{"formula": "adsorbed Ag monomer on Ru(0001) stretched biaxially by 3%", "xc": "r²SCAN+rVV10", "remark": "not checked against measurements", "adatom migration barrier for hopping in the most favourable direction [eV]": 0.079}
{"formula": "Os₂Al₃", "sg": "I4/mmm, tetragonal", "case": "freestanding (001) thin film (t = 1.42 nm), atomic layers: 10, termination: Al on Os (both faces), unrelaxed first interlayer spacing: 1.26 Å, temperature: 300 K, current direction: [010]", "xc": "PBEsol + non-self-consistent spin-orbit coupling on rescaled r²SCAN geometries", "remark": "not checked against measurements", "conductance per unit width in the ballistic limit (Fermi energy shifted by -0.2 eV) [G₀/nm]": 13.9, "conductance per unit width in the ballistic limit (Fermi energy shifted by -0.1 eV) [G₀/nm]": 11.1, "conductance per unit width in the ballistic limit (Fermi energy shifted by +0.1 eV) [G₀/nm]": 8.67, "conductance per unit width in the ballistic limit (Fermi energy shifted by +0.2 eV) [G₀/nm]": 7.75}
{"formula": "2-atom platinum cluster on oxygen-covered Mo(110) (1/2 monolayer, three-fold hollows, 2×1)", "case": "minimum-energy geometry found, adsorbate–surface reaction allowed", "xc": "r²SCAN+rVV10", "remark": "this method missed its lab check; may include a change of the surface itself; it reacts with the surface, and a lower structure may well be missing", "energy gain per atom on clustering of isolated adatoms (positive if clustering is favourable) [eV]": 0.18, "energy per metal atom referenced to the bulk phase of the metal [eV]": 0.25, "binding energy per atom relative to free atoms (positive = bound) [eV]": 5.86}
{"formula": "gaseous IrH(acac)Cl", "case": "acac: acetylacetonate", "xc": "ωB97M-V//ωB97X-D3(BJ)", "singlet–triplet energy difference (triplet minus singlet) [kJ mol⁻¹]": 35.6}
{"formula": "α-cristobalite SiO2(101) with 4.9 single silanols per nm²", "case": "band of the symmetric C-H stretch of CH2 bonded to two C (one mode per cell) at the reacting site before the step O-Ru(EtCp)* + N2H4 → O-Ru(NHNH2)* + EtCpH (earlier: Ru(EtCp)(dmpd) binds at O-H and loses dmpd as Hdmpd; dmpd = 2,4-dimethylpentadienyl), 1.6 nm² cell", "xc": "DFT (PBEsol)", "remark": "another conformer than in r2SCAN+rVV10", "mean bond distance of the stretching bonds [angstrom]": 1.109}
{"formula": "amorphous InZnO_x (In/Zn = 5/1)", "case": "O atom (bonded to 2 In and 1 Zn; to 3 In and 1 Zn without the defect; 2.89 Å from the defect) at an O vacancy holding two H (charge 0; as two H on metals; the missing O was bonded to 2 In and 1 Zn; nearest metals Zn at 2.0 Å, In at 2.2 Å, In at 2.5 Å, Zn at 2.7 Å and In at 3.5 Å)", "xc": "LAK on r²SCAN geometries", "remark": "such values missed their lab check; a learned potential made the glass; includes a lasting rearrangement of the glass", "¹⁷O quadrupole coupling constant (C_Q) [MHz]": 3.53}
{"formula": "gaseous InCl3(PH3)", "case": "name: trichloro(phosphine)indium", "xc": "G0W0@ωB97X-D3(BJ)//ωB97X-D3(BJ)", "electron binding energy of occupied level 1, numbered downward from the highest with degenerate levels taken together [eV]": 11.3}
{"formula": "magnesia (MgO)", "case": "substitutional N on the O site neighboring the Mg vacancy, charge 0, spin 1/2, about Cs symmetry, nucleus: Mg with 5 O at 2.00 to 2.15 Å, 2.55 Å from the atom with the most spin", "xc": "r²SCAN on HSE06 geometries", "remark": "this charge is never the stable one", "magnesium-25 quadrupole coupling constant eQV_zz/h [MHz]": 10.6, "atomic spin population (Voronoi partitioning) [electrons]": 0.005}
{"formula": "β-phase Si₃N₄ (0001) surface with areal densities of 6.0 NH₂/nm² and 6.0 NH/nm²", "case": "band of the symmetric N-H stretch of NH2 bonded to Si (one mode per cell) at the reacting site before the step N-HfCl3* + N2H4 → N-HfCl2(NHNH2)* + HCl (earlier: HfCl4 binds at N-H and loses Cl as HCl), 1.5 nm² per periodic cell", "xc": "DFT (PBEsol)", "remark": "such values missed their lab check in r2SCAN+rVV10", "band position (harmonic approximation) [cm⁻¹]": 3453}
{"formula": "HfSSe (S-Hf-Se from the bottom) on HfSe₂ bilayer midway between AbC AcB and AbC BaC stacking", "case": "sites labeled bottom to top, uppercase for anions and lowercase for cations, strained to the same lattice parameter", "xc": "HSE06-D3(BJ) on r²SCAN+rVV10 geometries", "remark": "not checked against measurements", "electrostatic potential jump from the vacuum below to the vacuum above [mV]": -48.4}
{"formula": "cubic Sc2O3", "sg": "Ia-3", "case": "vacancy of Sc, on the Sc site with 6 O neighbours at a mean 2.12 Å, net spin 1 μB at charge 0 and 0 μB at charge -1", "xc": "hybrid DFT (HSE06)", "remark": "one charge is never the lowest (negative U); such values missed their lab check", "structural relaxation energy of the q = 0 state from the atomic positions of the q = -1 state [eV]": 1.47, "Huang–Rhys factor in charge state 0, starting from the geometry of charge state -1": 28, "effective mode energy in charge state 0, one-dimensional 0/-1 configuration coordinate [meV]": 49, "structural relaxation energy of the q = -1 state from the atomic positions of the q = 0 state [eV]": 1.58, "Huang–Rhys factor in charge state -1, starting from the geometry of charge state 0": 30, "effective mode energy in charge state -1, one-dimensional 0/-1 configuration coordinate [meV]": 48}
{"formula": "reactant complex of the gas-phase protolysis TaH(NH2)2Cp2 + NH3 → Ta(NH2)3Cp2 + H2", "case": "singlet spin state", "xc": "ωB97M-V//ωB97X-D3(BJ)", "remark": "not checked against measurements", "enthalpy minus the summed enthalpies of the isolated reactants, all at 298 K [kJ mol⁻¹]": -14.6}
{"formula": "aluminum nitride (AlN)", "case": "substitutional O on the N site neighboring substitutional Zr on the Al site, charge -1, spin 1/2, about Cs symmetry, nucleus: Zr with 1 O at 2.11 Å and 4 N at 2.11 to 2.80 Å, part of the defect and with the most spin", "xc": "hybrid DFT (HSE06)", "remark": "hardly checked against measurements for such a metal; much of the isotropic part may be the PAW potential's error; the isotropic part is numerically unsure by about 3 MHz; the orbital term is left out, and may be large; the isotropic part lacks core polarization", "smallest-magnitude principal value of the ⁹¹Zr hyperfine tensor [MHz]": 9.40, "⁹¹Zr principal hyperfine coupling constant of intermediate magnitude [MHz]": 17.2, "⁹¹Zr principal hyperfine coupling constant of largest magnitude [MHz]": 59.6}
{"formula": "a bilayer of HfSSe (S-Hf-Se from the bottom) on GaSe sliding from AbbA BaC to AbbA CbA stacking", "case": "sites lettered from the bottom, anions in capitals, strained to a common lattice", "xc": "r²SCAN+rVV10", "remark": "not checked against measurements", "lattice parameter [angstrom]": 3.720, "equi-biaxial in-plane strain ε∥ in GaSe [%]": -0.84, "biaxial strain in the HfSSe layer (S-Hf-Se from the bottom) [%]": 0.89, "magnitude of the electrostatic potential step across a lone HfSSe layer on this lattice [V]": 0.071, "electrostatic potential step change (top − bottom, in vacuum) [mV]": 18.8, "switchable 2D polarization (half the absolute change in out-of-plane dipole moment per unit area) [pC/m]": 0.083}
{"formula": "H-terminated InN(0001)", "case": "reaction NH3(g) + H* → NH2* + H2(g) (exchange with a surface group; the molecule's H atom bonds to the surface group's H atom, and the rest of the molecule stays on the surface) at a surface In atom, H on 3 of every 4 surface atoms, 1.30 nm² slab cell", "xc": "r²SCAN+rVV10", "zero-point correction to E_ads before reaction [eV]": 0.11, "ZPE contribution to the overall reaction energy, with reactants and products both at infinite separation [eV]": -0.10}
{"formula": "amorphous InGaO_x (In/Ga = 1/5)", "case": "Ga atom (neighbours O at 1.85, 1.85, 1.87, 2.02 and 2.35 Å; nearest metal Ga at 2.76 Å; 4.1 Å from the defect) at an O vacancy with one H 2.1 Å away (charge 0; as H on metal; the missing O was bonded to 3 Ga; the metals nearest to the vacant site are Ga at 1.7 Å, Ga at 2.2 Å, Ga at 2.4 Å, Ga at 3.2 Å and Ga at 3.4 Å)", "xc": "LAK on r²SCAN geometries", "remark": "a learned potential made the glass; this form is never the stable one in HSE06", "s-orbital spin population in the atom's PAW sphere [electrons]": 0.002, "p-electron spin moment of the atom within its PAW sphere [electrons]": 0.002, "nd↑ − nd↓ in the atom's PAW sphere [electrons]": 0.000}
{"formula": "surface step Al(CH₃)₂* + NiCl₂* → Al(CH₃)₂Cl* + NiCl* on the aluminum-terminated (100) face of NiAl", "xc": "harmonic transition-state theory on r²SCAN+rVV10//rev-vdW-DF2", "remark": "the same calculation in rev-vdW-DF2 missed its lab check on barriers; close to its periodic image, so may depend on the cell's size; further bonds break past the saddle", "common logarithm of the rate constant of the forward reaction in s⁻¹ per site, at 200 °C and unit coverages": 6.8, "common logarithm of the rate constant of the forward reaction in s⁻¹ per site, at 300 °C and unit coverages": 7.8, "common logarithm of the rate constant of the forward reaction in s⁻¹ per site, at 400 °C and unit coverages": 8.5, "log10 of the site-normalized backward rate constant in s⁻¹ at unit coverages, 300 °C": 9.3}
{"formula": "third transition state in the aqueous cleavage of the Ge-Ge bond of Ge(OH)3-GeH3 (a cluster model of germanium) by HF2⁻ with NH4⁺", "case": "3 further explicit waters, etchant at 1 mol/L, its parts already together, associative path; at this point: H transfer", "xc": "ωB97M-V/SMD//B3LYP-D4", "IAO-derived charge of the germanium center [e]": 1.81, "charge of the departing Ge atom in the intrinsic atomic orbital basis [e]": -0.17}
{"formula": "Hf at the coincidence interface of Ru(0001) with β-Si₃N₄(0001)", "case": "Γ = 1/1.58 atoms/nm², 25:3 interface supercell, twisted by 30°, Si₃N₄ lattice strained 2.6% and 2.6%", "xc": "DFT (PBEsol)", "remark": "the same calculation in r2SCAN missed its lab check; an idealized interface, with no sites tried inside the Si3N4; the fracture surfaces are metastable; includes a transfer of charge that parted faces wouldn't have", "Rice-Wang strengthening energy per solute atom (positive = strengthening, negative = embrittling), solute remaining on the Si₃N₄ surface [eV]": 0.11}
{"formula": "[Fe(C₃H₄N₂)(H₂O)₅]²⁺ + C₃H₄N₂ ⇌ [Fe(C₃H₄N₂)₂(H₂O)₄]²⁺ + H₂O in water", "case": "ligand, in any protonation state: imidazole", "xc": "ωB97M-V/SMD//B3LYP-D4 with 12 explicit outer waters", "remark": "this method missed its lab check; the method's mean absolute error on like measurements is 2.5 log units", "log₁₀ K_bind (25 °C)": 2.0, "standard Gibbs free energy of reaction at 25 °C [kJ mol⁻¹]": -11.2}
{"formula": "rutile TiO2 with 1 B for Ti and 1 F for O in 16 formula units", "case": "lowest arrangement found, stress-free, space group P1, the ideal rutile cell's axes a ≤ b", "xc": "PBEsol on r²SCAN+rVV10 geometries", "remark": "not checked against measurements; the rutile cell can't hold a distortion that may lower it", "average a-axis dynamical effective charge of titanium [e]": 5.91, "mean Born charge of titanium in the b direction [e]": 6.01, "Born effective charge along c averaged over all Ti ions [e]": 7.20, "average a-axis dynamical effective charge of boron [e]": 3.16, "mean Born charge of boron in the b direction [e]": 1.44, "Born effective charge along c averaged over all B ions [e]": 3.88}
{"formula": "hydroxylated monoclinic HfO₂(1̄11) with 2.3 terminal and 2.3 bridging OH/nm²", "case": "reaction O-H* + O-Hf(OMe)3* → (O)2Hf(OMe)2* + MeOH (later ligand exchange; following O-H* + Hf(OMe)4 → O-Hf(OMe)3* + MeOH; the grafted Hf is bonded to two O of the surface), in-plane supercell area 1.31 nm²", "xc": "rev-vdW-DF2//r²SCAN+rVV10", "remark": "r2SCAN+rVV10 missed its lab check on barriers; the path ends above the lowest product, and the step's own rise may be far lower", "overall activation energy, largest rise from any state to a later one, with desorption included [eV]": 3.27}
{"formula": "gas-phase formation of SnH₃(CH₃) and SiH₃CH₃ from SnH₂(CH₃)₂ and SiH₄ via ligand exchange", "xc": "r²SCAN-D4//ωB97X-D3(BJ)", "remark": "not checked against measurements", "enthalpy change from reactants to products at 298 K [kJ mol⁻¹]": -19.5}
{"formula": "initially bare Al(100), after adsorbing 12.6 I per nm²", "case": "1.27 nm² cell", "xc": "RPBE//r²SCAN+rVV10", "remark": "a lower structure may exist; a rebuilt layer, which a real surface needn't reach; r2SCAN+rVV10 missed its lab check on level shifts", "electron work function [eV]": 5.12, "work-function difference, modified minus unmodified surface [eV]": 0.89}
{"formula": "amorphous InGaO_x (In/Ga = 3/1)", "case": "In atom (bonded to 5 O at 2.09 to 2.22 Å) (the lower in coupling of 2 such), defect-free quenched configuration #6", "xc": "HSE06 on r²SCAN geometries", "remark": "such values missed their lab check, which had only other elements; a learned potential made the glass", "nuclear quadrupole interaction constant C_Q(¹¹⁵In) [MHz]": 161}
{"formula": "4H-silicon carbide", "case": "substitutional K on the Si site, 1×10²⁰ defects per cm³ on Si k sites of the 4H polytype, +1 charge state, 2 unpaired electrons each, excluding scattering by free carriers", "xc": "HSE06 (partly with r²SCAN force constants) + T-matrix and Boltzmann transport", "remark": "the same calculation in r2SCAN missed its lab check on dopants that give free carriers; the defect's scattering is probably a little low; leaves out scattering by the defect's spin or reorientation; from a small supercell, whose images affect the defect strongly", "average inverse phonon lifetime due to defects at 2 THz [ns⁻¹]": 1.2, "average inverse phonon lifetime due to defects at 3 THz [ns⁻¹]": 10, "average inverse phonon lifetime due to defects at 4 THz [ns⁻¹]": 180, "average inverse phonon lifetime due to defects at 6 THz [ns⁻¹]": 110, "average inverse phonon lifetime due to defects at 8 THz [ns⁻¹]": 120, "average inverse phonon lifetime due to defects at 12 THz [ns⁻¹]": 110}
{"formula": "conversion of Al(N(CH₃)₂)F(ad) to AlF(ad) + N(CH₃)₂(ad) on the mixed Al/Ru termination of RuAl(110)", "xc": "harmonic transition-state theory on rev-vdW-DF2", "remark": "this method missed its lab check on barriers", "log10 kf(200 °C) in s⁻¹": 7.8, "log10 kf(300 °C) in s⁻¹": 8.6, "log10 kf(400 °C) in s⁻¹": 9.1, "log10 of the site-normalized backward rate constant in s⁻¹ at unit coverages, 300 °C": 10.4}
{"formula": "amorphous Ga-Zn oxide (Ga:Zn = 1:2)", "case": "Zn atom (bonded to 4 O; 3.63 Å from the defect) at an O vacancy (charge +2; the missing O was bonded to 1 Ga and 2 Zn; nearest metals Zn at 2.3 Å, Zn at 2.6 Å, Ga at 2.9 Å, Zn at 3.1 Å and Zn at 3.1 Å)", "xc": "DFT (r2SCAN)", "remark": "not checked against measurements; a learned potential made the glass; without the cell's charged background, about 0.2 eV higher per unit of positive charge; with the core hole its sign may differ", "initial-state zinc 1s core-electron binding energy minus its mean value in the film without defects [eV]": -0.01, "Zn 1s BE shift (initial state only, same atom, defective minus pristine) [eV]": 0.19}
{"formula": "indium(III) phosphide (InP)", "sg": "P6₃mc, hexagonal", "case": "wurtzite-type, sheared along [11̄00] on (0001) with the remaining stresses relaxed to zero", "xc": "DFT (r2SCAN)", "interatomic distance of the most elongated In-P neighbor pair at 17.5% applied shear strain [angstrom]": 2.594, "interatomic distance of the most elongated In-P neighbor pair at 21% applied shear strain [angstrom]": 2.611, "interatomic distance of the most elongated In-P neighbor pair at 24.5% applied shear strain [angstrom]": 2.629, "interatomic distance of the most elongated In-P neighbor pair at 28% applied shear strain [angstrom]": 2.652, "interatomic distance of the most elongated In-P neighbor pair at 31.5% applied shear strain [angstrom]": 2.685, "interatomic distance of the most elongated In-P neighbor pair at 35% applied shear strain [angstrom]": 2.733}
{"formula": "C interstitial in a monoclinic HfO₂(010) stack sandwiched between TiN(001) electrodes, with 3.7 more O atoms per nm²", "case": "in the outermost atomic layer of the electrode at interface 1, areal density 9.4×10¹³ cm⁻²", "xc": "DFT (PBEsol)", "remark": "one site in one model; another form of the defect shifts it differently; only its sign was checked against measurements", "electron barrier shift (positive for an increase in effective work function) [eV]": 0.03}
{"formula": "gas-phase oxidative addition TaHCp2 + N2H4 → TaH(NH2)2Cp2", "xc": "transition-state theory with Eckart tunneling on ωB97M-V//ωB97X-D3(BJ)", "remark": "this method missed its lab check on rates; needs a change of spin, so may be far slower; may be far slower at low pressure; a path in another spin may be far faster; strong spin-orbit coupling is left out", "common logarithm of the high-pressure-limit reaction probability per collision at 100 °C on the triplet potential energy surface": -23.8, "common logarithm of the high-pressure-limit reaction probability per collision at 200 °C on the triplet potential energy surface": -21.2, "common logarithm of the high-pressure-limit reaction probability per collision at 300 °C on the triplet potential energy surface": -18.7, "common logarithm of the high-pressure-limit reaction probability per collision at 400 °C on the triplet potential energy surface": -16.7}
{"formula": "amorphous In-Ga-Zn-O (In:Ga:Zn = 4:1:1)", "case": "O atom (bonded to 4 In at 2.11 to 2.53 Å), defect-free quenched configuration #7", "xc": "HSE06 on r²SCAN geometries", "remark": "such values missed their lab check; a learned potential made the glass", "¹⁷O quadrupole coupling constant (C_Q) [MHz]": 2.82}